Simulation summary

At the r²SCAN level, Fe<sub>2</sub>RhP [I-4] shows an atomic volume of 12 Å³/atom.
At the r2SCAN+U level, MgVF<sub>4</sub> [I4<sub>1</sub>md] shows a formation energy per atom of -3.4 eV atom⁻¹.
According to r²SCAN, CaY<sub>2</sub>S<sub>4</sub> [I-42d] has a net magnetic moment μ of 0.0 μB/atom.
At the HSE level, tetragonal CsZn₄As₃ [No. 123] shows a calculated E<sub>g</sub>^dir of 0.55 eV, a crystallographic density D<sub>x</sub> of 5.41 g/cm3 and an energy above the lowest-energy combination of other phases of -46 meV/atom.
According to r²SCAN, NaBa<sub>2</sub>Sn<sub>2</sub>As<sub>4</sub> [C2/m] has a formation energy per atom of -0.7 eV atom⁻¹.
According to r2SCAN+rVV10, LiBeN [Pnma] has a crystallographic density D<sub>x</sub> of 1.93 g/cm3, an energy above the lowest-energy combination of other phases of 38 meV/atom and an energy of cohesion of 4.42 eV atom⁻¹.
According to PBE+U, Fe<sub>2</sub>OCl<sub>2</sub> [Fddd] has a formation energy per atom of -1.3 eV atom⁻¹.
According to r2SCAN+U, Mn<sub>3</sub>Ta<sub>6</sub>O<sub>11</sub> [P-3m1] has a calculated E<sub>g</sub>^dir of 1.38 eV.